Formula  Symmetry  Method  Result
C₂₂H₃₀N₄O₆  P1̄  r²SCAN+rVV10  per-atom electron population of the occupied C(2p) states 2.7; VBM-referenced center of mass of the occupied C 2p partial DOS -5.95 eV; per-atom electron population of the occupied H(1s) states 0.6; VBM-referenced center of mass of the occupied H 1s partial DOS -6.49 eV; per-atom electron population of the occupied O(2p) states 4.6; VBM-referenced center of mass of the occupied O 2p partial DOS -5.10 eV
hafnium manganese arsenide HfMnAs  P2₁/m  r2SCAN meta-GGA  per-atom electron population of the occupied Hf(5d) states 3.3; centroid of the occupied Hf 5d PDOS (E_F = 0) -2.98 eV; per-atom electron population of the occupied Mn(3d) states 5.8; centroid of the occupied Mn 3d PDOS (E_F = 0) -2.40 eV; per-atom electron population of the occupied As(4s) states 1.5; centroid of the occupied As 4s PDOS (E_F = 0) -12.77 eV
Ta2Ir2In  P4/mbm  r2SCAN meta-GGA  per-atom electron population of the occupied In(5p) states 2.4; centroid of the occupied In 5p PDOS (E_F = 0) -3.82 eV
C₂H₂AgN₇O₄  P2₁2₁2₁  r²SCAN+rVV10  per-atom electron population of the occupied N(2p) states 2.5; VBM-referenced center of mass of the occupied N 2p partial DOS -5.57 eV; per-atom electron population of the occupied H(1s) states 0.6; VBM-referenced center of mass of the occupied H 1s partial DOS -7.18 eV
NdAl₃(BO₃)₄  R32  r2SCAN meta-GGA  per-atom electron population of the occupied Nd(5d) states 1.1; VBM-referenced center of mass of the occupied Nd 5d partial DOS -3.15 eV; per-atom electron population of the occupied Al(3p) states 0.7; VBM-referenced center of mass of the occupied Al 3p partial DOS -4.58 eV; per-atom electron population of the occupied B(2p) states 1.0; VBM-referenced center of mass of the occupied B 2p partial DOS -4.76 eV
barium palladium phosphide BaPd₈P₂  C2/m  r2SCAN meta-GGA  per-atom electron population of the occupied Ba(5p) states 5.9; centroid of the occupied Ba 5p PDOS (E_F = 0) -13.13 eV; per-atom electron population of the occupied Pd(4d) states 9.3; centroid of the occupied Pd 4d PDOS (E_F = 0) -2.94 eV; per-atom electron population of the occupied P(3p) states 3.5; centroid of the occupied P 3p PDOS (E_F = 0) -4.97 eV
Y₄GeS₃  R3̄m  r2SCAN meta-GGA  per-atom electron population of the occupied Y(4d) states 2.1; per-atom electron population of the occupied Ge(4s) states 1.3; centroid of the occupied Ge 4s PDOS (E_F = 0) -8.14 eV; per-atom electron population of the occupied Ge(4p) states 3.2; centroid of the occupied Ge 4p PDOS (E_F = 0) -1.71 eV; per-atom electron population of the occupied S(3p) states 4.7
intermetallic Rh₅Al  Cmmm  r2SCAN meta-GGA  per-atom electron population of the occupied Rh(4d) states 8.2; centroid of the occupied Rh 4d PDOS (E_F = 0) -2.88 eV; per-atom electron population of the occupied Al(3p) states 2.1; centroid of the occupied Al 3p PDOS (E_F = 0) -4.02 eV
Na₆(AsF₆)F₆  P1̄  r2SCAN meta-GGA  per-atom electron population of the occupied As(4s) states 0.6; VBM-referenced center of mass of the occupied As 4s partial DOS -10.69 eV; per-atom electron population of the occupied As(4p) states 0.9; VBM-referenced center of mass of the occupied As 4p partial DOS -6.89 eV; per-atom electron population of the occupied F(2p) states 5.6; VBM-referenced center of mass of the occupied F 2p partial DOS -2.48 eV
actinium uranium sulfide Ac₃US₇  Cmcm  r²SCAN+rVV10  per-atom electron population of the occupied Ac(6d) states 1.7; per-atom electron population of the occupied Ac(5f) states 0.5; VBM-referenced center of mass of the occupied Ac 5f partial DOS -2.44 eV; per-atom electron population of the occupied U(6d) states 2.6; per-atom electron population of the occupied U(5f) states 2.8; VBM-referenced center of mass of the occupied U 5f partial DOS -0.90 eV
intermetallic Ru₂HfIn  P4/mmm  r2SCAN meta-GGA  per-atom electron population of the occupied In(5p) states 2.1; centroid of the occupied In 5p PDOS (E_F = 0) -3.26 eV
iron indium plutonium oxide FeIn₂PuO₈  Cmmm  r²SCAN+U  per-atom electron population of the occupied Fe(3d) states 5.6; VBM-referenced center of mass of the occupied Fe 3d partial DOS -5.61 eV; per-atom electron population of the occupied In(5s) states 0.5; VBM-referenced center of mass of the occupied In 5s partial DOS -4.98 eV; per-atom electron population of the occupied In(5p) states 0.6; VBM-referenced center of mass of the occupied In 5p partial DOS -3.32 eV
Ni₈As₂P  Immm  r2SCAN meta-GGA  per-atom electron population of the occupied Ni(3d) states 8.9; centroid of the occupied Ni 3d PDOS (E_F = 0) -2.19 eV; per-atom electron population of the occupied As(4s) states 1.6; centroid of the occupied As 4s PDOS (E_F = 0) -13.02 eV; per-atom electron population of the occupied As(4p) states 3.8; centroid of the occupied As 4p PDOS (E_F = 0) -5.66 eV
Sc₈AsSe₃S₄  R3̄m  r2SCAN meta-GGA  per-atom electron population of the occupied Sc(3d) states 2.0; centroid of the occupied Sc 3d PDOS (E_F = 0) -3.40 eV; per-atom electron population of the occupied As(4s) states 1.6; centroid of the occupied As 4s PDOS (E_F = 0) -11.74 eV; per-atom electron population of the occupied As(4p) states 4.1; centroid of the occupied As 4p PDOS (E_F = 0) -3.44 eV
C₁₄H₁₈ClNO₃  P1̄  r²SCAN+rVV10  per-atom electron population of the occupied N(2p) states 3.8; VBM-referenced center of mass of the occupied N 2p partial DOS -5.35 eV; per-atom electron population of the occupied Cl(3p) states 5.1; VBM-referenced center of mass of the occupied Cl 3p partial DOS -3.85 eV
platinum antimonide PtSb₂  Pnnm  r2SCAN meta-GGA  per-atom electron population of the occupied Pt(5d) states 8.9; centroid of the occupied Pt 5d PDOS (E_F = 0) -4.35 eV; per-atom electron population of the occupied Sb(5s) states 1.7; centroid of the occupied Sb 5s PDOS (E_F = 0) -9.79 eV; per-atom electron population of the occupied Sb(5p) states 3.3; centroid of the occupied Sb 5p PDOS (E_F = 0) -3.68 eV
intermetallic La₄Ir₂Pd  C2/m  r2SCAN meta-GGA  per-atom electron population of the occupied La(5d) states 2.1; centroid of the occupied La 5d PDOS (E_F = 0) -2.31 eV; per-atom electron population of the occupied La(4f) states 0.2; centroid of the occupied La 4f PDOS (E_F = 0) -2.39 eV; per-atom electron population of the occupied Ir(5d) states 8.0; centroid of the occupied Ir 5d PDOS (E_F = 0) -2.73 eV
Dy5Ge3B  P63/mcm  r2SCAN meta-GGA  per-atom electron population of the occupied B(2p) states 2.3; centroid of the occupied B 2p PDOS (E_F = 0) -1.28 eV
HfCoIn5  P4/mmm  r2SCAN meta-GGA  per-atom electron population of the occupied Hf(5d) states 3.3; centroid of the occupied Hf 5d PDOS (E_F = 0) -2.54 eV; per-atom electron population of the occupied Co(3d) states 8.1; centroid of the occupied Co 3d PDOS (E_F = 0) -1.49 eV; per-atom electron population of the occupied In(5s) states 1.0; centroid of the occupied In 5s PDOS (E_F = 0) -6.30 eV
lanthanum rhodium gold nitride La₅RhAu₂N  Cmc2₁  r2SCAN meta-GGA  per-atom electron population of the occupied La(5d) states 2.0; centroid of the occupied La 5d PDOS (E_F = 0) -2.18 eV; per-atom electron population of the occupied La(4f) states 0.2; centroid of the occupied La 4f PDOS (E_F = 0) -2.31 eV; per-atom electron population of the occupied Rh(4d) states 8.3; centroid of the occupied Rh 4d PDOS (E_F = 0) -2.87 eV
C₁₂H₁₈N₈O₂  P1̄  r²SCAN+rVV10  per-atom electron population of the occupied C(2p) states 2.6; VBM-referenced center of mass of the occupied C 2p partial DOS -5.51 eV; per-atom electron population of the occupied H(1s) states 0.6; VBM-referenced center of mass of the occupied H 1s partial DOS -6.75 eV; per-atom electron population of the occupied O(2p) states 4.7; VBM-referenced center of mass of the occupied O 2p partial DOS -3.56 eV
GdCoTeO₆  P3̄1c  r²SCAN+U  per-atom electron population of the occupied Gd(5d) states 1.0; VBM-referenced center of mass of the occupied Gd 5d partial DOS -3.30 eV; per-atom electron population of the occupied Gd(4f) states 7.1; VBM-referenced center of mass of the occupied Gd 4f partial DOS -2.73 eV; per-atom electron population of the occupied Co(3d) states 7.1; VBM-referenced center of mass of the occupied Co 3d partial DOS -1.85 eV
Ba₃Ru(CN)₃  P6₃/m  r2SCAN meta-GGA  per-atom electron population of the occupied Ba(5p) states 5.9; centroid of the occupied Ba 5p PDOS (E_F = 0) -13.70 eV; per-atom electron population of the occupied Ru(4d) states 7.4; centroid of the occupied Ru 4d PDOS (E_F = 0) -2.38 eV; per-atom electron population of the occupied C(2p) states 2.7; centroid of the occupied C 2p PDOS (E_F = 0) -5.40 eV
FePd12Sn3  P4/mmm  r2SCAN meta-GGA  per-atom electron population of the occupied Sn(5p) states 2.4; centroid of the occupied Sn 5p PDOS (E_F = 0) -4.28 eV
vacancy-ordered double perovskite K₂SnBr₆  Fm3̄m  r²SCAN+rVV10  per-atom electron population of the occupied K(3p) states 6.0; VBM-referenced center of mass of the occupied K 3p partial DOS -12.45 eV; per-atom electron population of the occupied Sn(5s) states 1.2; VBM-referenced center of mass of the occupied Sn 5s partial DOS -7.53 eV; per-atom electron population of the occupied Sn(5p) states 1.9; per-atom electron population of the occupied Br(4p) states 5.4
ZnSb₂F₈  C2/m  r²SCAN+rVV10  per-atom electron population of the occupied F(2p) states 5.6; VBM-referenced center of mass of the occupied F 2p partial DOS -3.69 eV
NH₄Mg(HSO₄)(SO₄)·2H₂O  P1̄  r²SCAN+rVV10  per-atom electron population of the occupied N(2p) states 4.2; VBM-referenced center of mass of the occupied N 2p partial DOS -6.55 eV; per-atom electron population of the occupied H(1s) states 0.4; VBM-referenced center of mass of the occupied H 1s partial DOS -6.87 eV; per-atom electron population of the occupied S(3p) states 1.2; VBM-referenced center of mass of the occupied S 3p partial DOS -6.01 eV
intermetallic Ti₃Zn₂Al  P4/mmm  r2SCAN meta-GGA  per-atom electron population of the occupied Ti(3d) states 3.1; centroid of the occupied Ti 3d PDOS (E_F = 0) -1.53 eV; per-atom electron population of the occupied Zn(3d) states 9.9; centroid of the occupied Zn 3d PDOS (E_F = 0) -7.26 eV; per-atom electron population of the occupied Al(3p) states 2.5; centroid of the occupied Al 3p PDOS (E_F = 0) -3.15 eV
Ni2Ru4Pt3  C2/m  r2SCAN meta-GGA  per-atom electron population of the occupied Ni(3d) states 8.8; centroid of the occupied Ni 3d PDOS (E_F = 0) -1.91 eV; per-atom electron population of the occupied Ru(4d) states 7.2; centroid of the occupied Ru 4d PDOS (E_F = 0) -3.23 eV; per-atom electron population of the occupied Pt(5d) states 8.9; centroid of the occupied Pt 5d PDOS (E_F = 0) -4.00 eV
intermetallic TaNbVMo  Imm2  r2SCAN meta-GGA  per-atom electron population of the occupied Ta(5d) states 3.9; centroid of the occupied Ta 5d PDOS (E_F = 0) -2.03 eV; per-atom electron population of the occupied Nb(4d) states 4.3; centroid of the occupied Nb 4d PDOS (E_F = 0) -1.93 eV; per-atom electron population of the occupied V(3d) states 3.8; centroid of the occupied V 3d PDOS (E_F = 0) -1.34 eV
rubidium actinium niobium oxide RbAcNb₂O₇  P4/mmm  r2SCAN meta-GGA  per-atom electron population of the occupied Rb(4p) states 6.0; VBM-referenced center of mass of the occupied Rb 4p partial DOS -9.33 eV; per-atom electron population of the occupied Ac(6d) states 1.0; VBM-referenced center of mass of the occupied Ac 6d partial DOS -2.68 eV; per-atom electron population of the occupied Ac(5f) states 0.4; VBM-referenced center of mass of the occupied Ac 5f partial DOS -2.18 eV
lanthanum tin nitride La₁₀Sn₄N₃  I4/mmm  r2SCAN meta-GGA  per-atom electron population of the occupied La(5d) states 1.9; centroid of the occupied La 5d PDOS (E_F = 0) -2.09 eV; per-atom electron population of the occupied La(4f) states 0.2; centroid of the occupied La 4f PDOS (E_F = 0) -1.94 eV; per-atom electron population of the occupied Sn(5s) states 1.4; centroid of the occupied Sn 5s PDOS (E_F = 0) -7.14 eV